DFT results

A (10-110)-oriented surface of rhombohedral AlCr2F15Y2 (space group R-3c, No. 167) was studied in the study of adsorption in HSE06 (starting from r2SCAN's structures), where its ΔE_ads(CO) at the HSE06 level equals -0.91 eV. Within r²SCAN, CuNi3As8O16 (space group C222) is found to have a bulk modulus K of 65 GPa. molybdenite (MoS2) (space group P6_3/mmc, No. 194) was studied in rev-vdW-DF2, where its E_form equals -1.0 eV atom⁻¹. In experiments on MoS2 (P63/mmc), the formation enthalpy is -0.954 eV/atom. tetragonal CaLaN3 (space group P4/nmm, No. 129) was studied in r²SCAN, where its calculated direct band gap equals 0.31 eV. A (10-14)-oriented surface of rhombohedral Al5Pd3 (space group R-3m, No. 166) was studied in r²SCAN, where its surface energy γ equals 1.3 J/m². Within r²SCAN, cubic Ag3CdO4 (space group P-43n, No. 218) is found to have a D_calc of 7.78 g/cm3, an energy above the lowest-energy combination of other phases of 19 meV/atom, an atomisation energy per atom of 3.04 eV atom⁻¹ and a total density of states (TDOS) at E_F of 0.45 per eV per atom. rhombohedral Bi2MgO6Ti (space group R3, No. 146) was studied in HSE06, where its calculated band gap equals 4.0 eV. Within r²SCAN, hexagonal NbNi6Sc (space group P-6m2, No. 187) is found to have an E_form of -0.4 eV atom⁻¹. Within r²SCAN, a (01-12)-oriented surface of rhombohedral AsH4Si2 (space group R-3, No. 148) is found to have a surface energy γ of 0.1 J/m². Within r2SCAN+rVV10, orthorhombic N2TeZr2 (space group Pnma, No. 62) is found to have a shear modulus of 44 GPa and a Young's modulus of elasticity of 115 GPa. hexagonal AsMg3N (space group P6_3/mmc, No. 194) was studied in r²SCAN, where its shear modulus equals 57 GPa and its Young's modulus of elasticity equals 139 GPa. Within r²SCAN, a (321)-oriented surface of cubic Bi4O12Ti3 (space group I-43d, No. 220) (remark: may be polar) is found to have a surface energy γ of 0.9 J/m². BGeLaO5 stillwellite (space group P3_1, No. 144) was studied in HSE06, where its calculated band gap equals 6.1 eV. Within PET-OMat corrected by r2SCAN+U, by classical dynamics, tetragonal O4Rb2U (space group I4/mmm, No. 139) (element: O, temperature: 1200, vacancies: 2) is found to have a log₁₀ of the oxygen self-diffusion coefficient (or its upper limit) from molecular dynamics with a DFT-corrected interatomic potential at 1200 K with 2% of O sites vacant of -7.49 cm²/s, a log O-ion conductivity (or upper bound) at 1200 K with 2% O vacancies of -2.19 log₁₀ of S/cm and an Arrhenius barrier E_act for O diffusion at a vacancy fraction of 2% on O sites, by MD with a DFT-corrected force field of 0.81 eV. Within r2SCAN+U, CaCo3As8O16 (space group P-4n2) is found to have a D_calc of 4.29 g/cm3 and an energy above the lowest-energy combination of other phases of 30 meV/atom. orthorhombic Be2SSe3Zn2 (space group Pmn2_1, No. 31) was studied in r2SCAN, without spin-orbit coupling, over all directions, where its CBM effective mass equals 0.40 mₑ. orthorhombic AlLu3O6 (space group Cmc2_1, No. 36) was studied in r²SCAN, where its E_form equals -3.7 eV atom⁻¹. A (001)-oriented surface of orthorhombic C13Ta15 (space group Immm, No. 71) was studied in r²SCAN, where its work function equals 3.3 eV. Within PBEsol, a (113)-oriented surface of tetragonal Fe4HfSi2Zr (space group P4/mmm, No. 123) (ISPIN = 1) is found to have a surface energy γ of 2.7 J/m². hexagonal Al12Ta (space group P6_3/m, No. 176) was studied in PBEsol, where its atomic volume equals 16 Å3/atom. Within r2SCAN+rVV10, a (12-32)-oriented surface of rhombohedral Cs6I4Pd (space group R-3c, No. 167) is found to have a surface energy γ of 0.2 J/m². Within r2SCANh, rhombohedral O18Ta2Ti4Zn5 (space group R-3, No. 148) is found to have a calculated band gap of 4.6 eV. Within r²SCAN, orthorhombic GaIn3N4 (space group Pmn2_1, No. 31) is found to have a shear modulus of 67 GPa and a Young's modulus of elasticity of 176 GPa. cubic CuF3 (space group Fd-3m, No. 227) was studied in r2SCAN+U, where its net magnetic moment μ equals 0.0 μ_B/atom.